Computed values

RPBE//rev-vdW-DF2 predicts that BH2(ads) → BH(ads) + H(ads) on the Ru(0001) surface has a barrier height from the adsorbed reactant to the transition state of 0.12 eV.